Calculated properties

formula	space group	method	result
PtS (platinous sulfide)	R3̄m	r2SCAN+rVV10	shear modulus G 35 GPa; E-modulus 91 GPa
Ba8SrAu4TaO16	P1	r²SCAN	formation enthalpy -2.16 eV per atom